Simulation summary

Formula & Space group & System & Method & Electronic DOS in a window of about ±0.2 eV centered on the Fermi energy [states/eV per atom] & Energy relative to the unstrained structure [meV atom⁻¹] & Uniaxial stress (+ tensile, − compressive) [GPa] \\
\hline
tantalum silicide Ta₂Si & I4/mcm & +1.6% strain applied along the [100] axis & HISS & 0.341 & 3.101 & 4.130 \\